Computed values

r²SCAN+rVV10 run on hydroxylated m-HfO2(-111) (2.3 terminal OH and 2.3 μ-OH per nm²), band of the skeletal bend at Mo bonded to four F and three O (mixed with the Mo-F stretch of F bonded to Hf and Mo; skeletal bend at Hf bonded to two F and six O; one mode per cell) at the reacting site after the step O-MoF5* + H2O → O-MoF4(OH)* + HF (earlier: MoF6 binds at O-H and loses F as HF), 1.3 nm² surface cell (remark: not checked against measurements; other bonds also changed, which the equation doesn't show; the product may have lower forms; less sure, as it couples to atoms that were held) finished: integrated IR absorption intensity per cell, polarised along the surface normal = 1.2 km/mol
HSE run on carbon (C) (Fd-3m), Mn at a substitutional site, charge +1, spin 1, about C3v symmetry, nucleus: Mn with 12 C at 1.77 to 2.56 Å, part of the defect and with the most spin (remark: not checked against measurements) finished: manganese-55 quadrupolar coupling constant = 1.05 MHz
r²SCAN+rVV10 run on a 5-atom Co cluster on bare monoclinic WO3(001), lowest flat-lying form (remark: an atom lies within the surface; the flat form isn't level) finished: min. d(Co–Co), intracluster = 2.19 angstrom, nearest-neighbour distance to surface O = 1.84 angstrom, total Bader charge of the cluster = 2.49 e, Hirshfeld-partitioned net spin moment on the supported cluster = 9.8 μ_B, adhesion energy relative to the free cluster frozen in its supported geometry (positive = bound) = 8.62 eV
r²SCAN molecular dynamics run on bare monoclinic ZrO2(-111), recoil ejection of O from the surface, kick 25° from the outward normal at a random open azimuth to the O atom, which has 2 O-Zr bonds to the surface and is outermost, 1.33 nm² cell at 0 K, one trajectory after a recoil of 13.18 eV finished: kinetic energy of O along the surface normal at t = 58.09 fs = 0.92 eV
HSE06-D3(BJ)//r²SCAN+rVV10 run on a-SiO2 surface at a coverage of 4.1 F nm⁻², etch step (*O)3SiF + HF(g) + HF(g) → (*O)2SiF2 + *OH + HF(g) (HF breaking the Si-O back bond, with a second HF as the proton's relay), at the silicon atom that originally has one 1.56 Å Si-F bond and 1.61, 1.62 and 1.64 Å Si-O bonds, losing the 1.64 Å bond, 1.45 nm² per cell (remark: one edge is a state of the slab's back; one patch of a glass that a learned potential made; one site of one small amorphous model; the surface is metastable, as it has a lower form) finished: computed electronic gap of the starting thin slab model, counting surface states = 7.63 eV, slab HOMO energy vs. vacuum before the reaction step = -9.82 eV, pre-reaction lowest unoccupied energy level of the slab with respect to vacuum = -2.19 eV, computed electronic gap of the thin slab model at the TS geometry, counting surface states = 7.61 eV, computed thin-slab E_gap incl. surface states after reaction and desorption of any volatile product = 7.66 eV, highest occupied orbital energy ε_HOMO of the slab relative to E_vac (post-step, any volatile product removed) = -9.89 eV
r²SCAN ΔSCF run on CuAu-I ordered InGaAs2, Si on the Ga site complexed with a vacancy on the As sublattice (SiGa–VAs), In and Ga in alternate (001) planes (the real alloy is mostly random), charge 0, atom: Si with 3 As at 2.44 to 2.47 Å, part of the defect (remark: such values missed their lab check; one k-point can split like atoms by about 0.3 eV; the frozen core may make Si's shifts 10 to 20% too large) finished: Si 2p core-level binding energy shift relative to substitutional Si on the Ga site in charge state +1 = -1.43 eV, Si 2p initial-state CLS vs. Si_Ga (q = +1) = -1.45 eV, final-state screening term in ΔEB(Si 2p) relative to Si_Ga(q = +1) = 0.02 eV
transition-state theory on RPBE with r²SCAN+rVV10's prefactor run on a single Mg adatom at a close-packed step of Ag(100) (remark: the same calculation in r2SCAN+rVV10 missed its lab check on barriers) finished: hop frequency per pathway for crossing the descending step at 25 °C = 660000 s⁻¹, hop frequency per pathway for crossing the descending step at 100 °C = 1.7e+07 s⁻¹, hop frequency per pathway for crossing the descending step at 250 °C = 6.6e+08 s⁻¹, hop frequency per pathway for crossing the descending step at 400 °C = 5.1e+09 s⁻¹
r²SCAN on HSE06 geometries run on 4H-carborundum (P63mc), Ga on the Si site complexed with F in an interstitial position (Ga_{Si}–F_{i}), 4H polytype, charge -1, spin 1/2, on the hexagonal site of Si, about C1 symmetry, nucleus: Si with 1 F at 1.79 Å and 4 C at 1.89 to 1.94 Å, 1.89 Å from the atom with the most spin (remark: this charge is never the stable one; the isotropic part lacks core polarization) finished: ²⁹Si a_iso = 22.2 MHz, A_dip(²⁹Si) (A∥ = A_iso + 2A_dip) = 0.97 MHz
optB88-vdW//rev-vdW-DF2 run on elementary step SiH2I2* → SiH2I* + I* on CoSi2(111) (Si termination) with 1,4-diisopropyl-1,4-diazabutadiene pre-adsorbed at 0.7 per nm², 1.49 nm² cell, iPr-dad: 1,4-diisopropyl-1,4-diazabutadiene (remark: not checked against measurements) finished: ΔrE for separately adsorbed species = -1.29 eV
r²SCAN run on single interstitial Ni atom in a-GeO2, charge q = +1, EF − E_VBM = Eg/2, mean of the per-cell minimum-energy sites (remark: not checked against measurements; a learned potential made the glass) finished: solution energy with respect to elemental bulk Ni = 0.50 eV, solution energy relative to a free Ni atom = -4.09 eV
r²SCAN+rVV10//rev-vdW-DF2 run on elementary step SiBr2Cl2* → SiBrCl2* + Br* on the Si-terminated (210) surface of HfSi (cell with b < c < a) (remark: the same calculation in rev-vdW-DF2 missed its lab check) finished: activation energy (Ea) relative to the adsorbed reactant state = 0.28 eV, transition-state energy referenced to the vapour-phase reactant = -0.56 eV
ωB97X-D3(BJ) run on gaseous IrH2I(PF3)3 finished: electric dipole moment = 2.97 D